Computed values

## bare Ru(0001), tetraisopropoxohafnium adsorbed on a full inhibitor layer of aniline (bound by aniline → C6H6N* + ½ H2; 1.9 per nm²), 1.57 nm² cell
transition-state theory on r2SCAN+rVV10 results
remark: not checked against measurements; with estimated vibrations
Arrhenius activation energy of molecular desorption (250 °C): 2.23 eV
log10 of the prefactor of molecular desorption in s⁻¹ (250 °C): 21.6
log10 of the rate constant of molecular desorption in s⁻¹ (150 °C): -5.0
log10 of the rate constant of molecular desorption in s⁻¹ (250 °C): 0.1
log10 of the rate constant of molecular desorption in s⁻¹ (350 °C): 3.5

## beta-Si3N4(0001) initially bearing 6.0 × 10¹⁴ F/cm² and 6.0 × 10¹⁴ NH/cm², with one N replaced by 3 F at each of 0.7 × 10¹⁴ sites/cm², reaction N(surface) + 3 HF(g) → 3 F(surface) + NH3(g), surface area of 1.50 nm² per cell
rev-vdW-DF2//r2SCAN+rVV10 results
remark: not checked against measurements; a rebuilt layer, which a real surface needn't reach
mean reaction energy (from zero up to this coverage): -2.29 eV

## atomic F adsorbed on Al/Rh-terminated RhAl(110)
optB88-vdW//rev-vdW-DF2 results
remark: the same calculation in rev-vdW-DF2 missed its lab check on binding energies
harmonic free energy of adsorption at 10 Pa (200 °C): -3.81 eV
harmonic free energy of adsorption at 10 Pa (300 °C): -3.61 eV
harmonic free energy of adsorption at 10 Pa (400 °C): -3.42 eV

## ZrN (zirconium nitride) [Fm-3m, #225], Cl diffusing interstitially, in its equilibrium configuration Cl kicks out a host N atom and occupies its site
r2SCAN results
remark: not checked against measurements; the small cell strains the interstitial, raising its energy; the small cell strains the saddle, raising its energy
migration barrier for diffusion in three dimensions (without zero-point energy): 2.21 eV
migration barrier for diffusion in three dimensions (with zero-point energy): 2.20 eV

## amorphous In-Ga-Zn oxide (In:Ga:Zn = 4:2:3), hydroxyl's O at an O vacancy holding two H (charge +2)
LAK on r2SCAN geometries results
remark: such values missed their lab check; a learned potential made the glass
size of the quadrupole coupling C_Q of ¹⁷O (mean over 6 sites): 5.47 MHz
size of the quadrupole coupling C_Q of ¹⁷O (lowest of 6 sites): 2.73 MHz
size of the quadrupole coupling C_Q of ¹⁷O (highest of 6 sites): 6.85 MHz
scatter (1σ) of the size of the quadrupole coupling C_Q of ¹⁷O (over 6 sites): 1.57 MHz

## CH3O-covered Al-terminated θ-CuAl2(001), in-plane cell area 1.46 nm²
rev-vdW-DF2 results
remark: not checked against measurements; lies above a mixture of thinner and denser layers in rev-vdW-DF2
mean formation energy per adsorbate (4.1 per nm², against CH4(g), H2O(g) and H2(g)): -0.35 eV
mean formation energy per adsorbate (6.8 per nm², against CH4(g), H2O(g) and H2(g)): -0.35 eV

## a shorted capacitor of wurtzite Al0.67Sc0.33N (0001) between Zr-ended ZrN(111) electrodes, 8 cation planes thick, ordered alloy with zigzag chains of the rarer cation, rock-salt ZrN strained to fit the film, abrupt single-domain model
RPBE on r2SCAN+rVV10 geometries results
remark: the same calculation in r2SCAN+rVV10 missed its lab check; a band edge may be pinned at the Fermi level; includes any change in the interface's bonding
change in the electron barrier on polarization switching (pointing away from the electrode minus toward it): 0.41 eV

## a-SiCN:H with 39 at.% H (modeled as Si36N22C28H54), reaction Si-CH3 + HBr → Si-Br + CH4 of one molecule with one Si-CH3 bond, at the saddle point for cleavage of one 1.87 Å bond selected for a low-lying TS, attacked Si coordinated to 1 N and 3 C, departing C to 3 H and 1 Si at 111°, 111° and 112° relative to that bond
r2SCAN+rVV10 results
remark: the glass is a bond-switching model; the highest of 2 saddles; a higher saddle may lie on the way
imaginary wavenumber with the rest of the glass held still: 739 cm-1
distance from the attacked Si to the leaving C: 2.07 Å
distance from the attacked Si to the molecule's Br: 3.76 Å
distance from the molecule's Br to the transferred H: 1.81 Å
distance from the leaving C to the transferred H: 1.33 Å

## one W atom filling a single Sc vacancy 4.9 Å beneath the Al/Sc-terminated (111) facet of Al3Sc
r2SCAN+rVV10 on rescaled rev-vdW-DF2 geometries results
remark: the same calculation in rev-vdW-DF2 missed its lab check on pure metals
substitution energy (W taken from solid W, Sc returned to solid Sc): 2.06 eV

## monoclinic HfO2 [P21/c], Zr on Hf's site next to interstitial H, net spin 1 μB at charge 0 and 0 μB at charge -1, in a metastable form at charge -1
HISS results
remark: one charge is never the lowest (negative U); a lower electronic state was found; such barriers missed their lab check, and real ones can be far lower
classical capture barrier from the configuration-coordinate curves (electron capture at charge 0): 0.14 eV
Marcus capture barrier (electron capture at charge 0): 0.14 eV

## a-InGaO (In:Ga = 3:1), Ga atom (bonded to 4 O at 1.81 to 1.89 Å) (the lower in coupling of 2 such), undefected host, quenched structure no. 1
r2SCAN with semicore states results
remark: such values missed their lab check; a learned potential made the glass
quadrupole coupling C_Q of ⁷¹Ga: -21.8 MHz

## gaseous Hacac, name: acetylacetone (enol)
CCSD(T)//ωB97X-D3(BJ) results
remark: not checked against measurements; more diffuse functions might bind the anion more; the ion is at best metastable
anion vertical detachment energy: 0.00 eV